Calculated properties

harmonic transition-state theory on r²SCAN+rVV10//rev-vdW-DF2 predicts that cyclo[CH(SiCl)CHCHCHCH]* → cyclo[CH(Si)CHCHCHCH]* + Cl* on the Si-terminated (110) surface of Mo<sub>5</sub>Si<sub>3</sub> (remark: the same calculation in rev-vdW-DF2 missed its lab check on barriers) has a log10(k<sub>f</sub>/s⁻¹) at 200 °C of 2.0, a log10(k<sub>f</sub>/s⁻¹) at 300 °C of 3.9, a log10(k<sub>f</sub>/s⁻¹) at 400 °C of 5.2 and a 300 °C reverse rate constant per site at unit coverages, log10(k/s⁻¹) of 1.9. RPBE on rescaled PBEsol geometries predicts that the (30-31) surface of hexagonal Co (space group P6<sub>3</sub>/mmc, hexagonal) (unreconstructed, terrace ending in a close pair of planes, vicinal to (10-10), second lowest-energy edge termination in PBEsol, whose least coordinated atom is Co with 6 neighbours) (remark: not checked against measurements) has a work function Φ of 4.17 eV. Experiment gives Co (phase not stated) a work function of 5 eV (typical literature value). DD-PBE0 on HSE06 geometries gives the Ta<sub>Hf</sub>–Al<sub>Hf</sub> pair in HfZrO<sub>4</sub> (hafnium zirconium oxide) (space group Pc, monoclinic) (polar orthorhombic phase, Hf and Zr in alternate (001) planes, charge -1, spin 1/2, about C1 symmetry, nucleus: Hf with 7 O at 2.04 to 2.26 Å, 3.78 Å from the atom with the most spin) a net spin within the atom's Voronoi cell of 0.005 electrons. optB86b-vdW on r²SCAN geometries predicts that Mg<sub>i</sub> migration in trigonal W<sub>2</sub>C (tungsten carbide) (space group P-31m, trigonal) (remark: not checked against measurements) has a migration energy in the (001) plane of 1.20 eV, a migration barrier in all three dimensions of 2.15 eV and a solution energy at the highest saddle point, relative to bulk Mg of 6.62 eV. r²SCAN+rVV10//rev-vdW-DF2 gives the reaction Sc(Me-amd)3* → Sc(CH3NC(CH3)NCH2)(Me-amd)2* + H* on Al/Sc-terminated Al3Sc(111) precovered with 15.3 Al per nm² (2.03 nm² cell, Me-amd: N,N'-dimethylacetamidinate) (remark: the same calculation in rev-vdW-DF2 missed its lab check on clean surfaces' barriers; the surface itself rearranges; the layer rearranges into a higher form than its reference, and a lower one may exist) an activation energy from the adsorbed reactant of 1.77 eV and an E<sub>TS</sub> relative to the gas-phase reactant of -1.21 eV. DFT-r2SCAN gives an O atom (bonded to 3 In; 2.72 Å from the defect) at an O vacancy holding one H (charge -1; as H on metal; the missing O was bonded to 3 Ga; nearest metals Ga at 1.7 Å, Ga at 1.7 Å, Ga at 1.7 Å, Ga at 3.5 Å and Ga at 3.7 Å) in amorphous In-Ga-Zn-O (In:Ga:Zn = 1:4:1) (remark: not checked against measurements; a learned potential made the glass; metals trap two of the electrons, and in HSE06 such forms are almost never as stable as charge +1; without the cell's charged background, about 0.2 eV higher per unit of positive charge; with the core hole its sign may differ) an initial-state O 1s core-level shift (CLS) from the mean O binding energy in the defect-free film of -0.88 eV and an O 1s BE shift (initial state only, same atom, defective minus pristine) of -0.10 eV. DFT-r2SCAN gives an O atom (bonded to 4 Zn; 3.06 Å from the defect) at an O vacancy holding one H (charge +1; as H on metal; the missing O was bonded to 1 In and 3 Zn; nearest metals Zn at 1.9 Å, Zn at 1.9 Å, In at 2.4 Å, Zn at 2.8 Å and In at 3.0 Å) in amorphous In-Zn-O with In:Zn = 1:2 (remark: not checked against measurements; a learned potential made the glass; includes a lasting rearrangement of the glass; without the cell's charged background, about 0.2 eV higher per unit of positive charge; with the core hole its sign may differ) an initial-state O 1s core-level shift (CLS) from the mean O binding energy in the defect-free film of 0.20 eV and an O 1s BE shift (initial state only, same atom, defective minus pristine) of -0.10 eV. PBE0-D3(BJ)//ωB97X-D3(BJ) predicts that the gas-phase dissociative ionization e⁻ + ScCl3(PMe3) → ScCl2(PMe3)⁺ + Cl + 2 e⁻ (remark: not checked against measurements) has a thermochemical threshold E<sub>th</sub>(0 K) of 11.09 eV. HISS gives substitutional Sb at the Si site near the interface between SiO<sub>2</sub> and the polar faces of 4H-SiC (1.3 Å into the 4H-SiC from interface 2, the C face, (000-1), of 4H-SiC against SiO2, at a site bonded to 4 C, Fermi level at the VBM of 4H-SiC, against rhombohedral Sb and Si) (remark: one site in one model; not checked against measurements) a formation energy for a defect charge of +1 of 1.67 eV and a formation energy for a defect charge of 0 of 5.79 eV. DFT-r2SCAN predicts that C diffusion along the Σ19 (331)[1-10] symmetric tilt grain boundary in fcc Cu (remark: this method missed its lab check) has a migration activation energy E<sub>m</sub> of the C interstitial along [1-10] of 0.39 eV and a migration activation energy E<sub>m</sub> of the C interstitial along [11-6] of 1.54 eV. DFT-HSE06 gives an H-containing O vacancy near the interface of Al<sub>2</sub>O<sub>3</sub> on an As-terminated GaAs(001) surface (1.8 Å into the amorphous Al2O3 from interface 1, the upper As-terminated (001) face of GaAs against Al2O3) (remark: one site in one model; a metastable level; the glass itself may hold the carrier; its depth differs with its charge; this method missed its lab check) a trap energy E<sub>T</sub> − E<sub>V</sub> for the +1/0 transition, with respect to the GaAs valence band of 0.98 eV. DFT-PBEsol gives interphase-boundary diffusion of Pb along coincidence-matched Rh(111)/Al-terminated α-Al<sub>2</sub>O<sub>3</sub>(0001) (matched at 3:1 surface cells, rotated by 30°, Al2O3 strained by -2.2% and -2.2%) (remark: the same calculation in r2SCAN missed its lab check; an idealized interface; the cell's two interfaces act on each other across the thin layer) an Arrhenius activation energy for diffusion along [-101], including any point-defect formation term of 2.50 eV, an Arrhenius activation energy for diffusion along [1-21], including any point-defect formation term of 2.50 eV, an activation energy in the easiest direction minus the bulk value of -1.07 eV and a minimum Q<sub>gb</sub> plus segregation energy, relative to lattice diffusion of -2.27 eV.